Calculated properties

r2SCAN gives a (010)-oriented surface of orthorhombic GaV3N (Cmcm) (Ga-terminated, with 2 V beneath) an outer atoms move out from slab middle (Ga) of -0.01 Å.

r2SCAN gives the (011) surface of La4Al2O9 (P21/c) (ending in O over O and 2 Al) an outer atoms move out from slab middle (O) of 0.00 Å.

r2SCAN+rVV10 gives the (100) surface of Bi2AsS2 (C2/m) (ending in Bi over S and As) an outer atoms move out from slab middle (Bi) of -0.23 Å.

r2SCAN predicts that a (10-10)-oriented surface of trigonal indium tellurate (P321) (terminated by 2 O, with O beneath) has an outer atoms move out from slab middle (O) of 0.04 Å.

r2SCAN gives a (0001)-oriented surface of rhombohedral aluminum selenate (R-3) (Al-terminated, with 3 O and 3 O beneath) an outer atoms move out from slab middle (Al) of -1.76 Å.

r2SCAN gives a (110)-oriented surface of monoclinic SnB2S4 (P2_1/c) (SnB-terminated, with SnS beneath) an outer atoms move out from slab middle (B) of -0.58 Å and an outer atoms move out from slab middle (Sn) of 0.07 Å.

r2SCAN gives a (110)-oriented surface of tetragonal Cu4ZrSc3 (P4/mmm) (Cu4ZrSc3-terminated, with Cu4ZrSc3 beneath) an outer atoms move out from slab middle (Sc) of 0.09 Å, an outer atoms move out from slab middle (Zr) of -0.08 Å and an outer atoms move out from slab middle (Cu) of -0.26 Å.

r2SCAN gives the (010) surface of CaCuIn2 (Cmcm) (ending in Ca over 2 In) an outer atoms move out from slab middle (Ca) of -0.11 Å.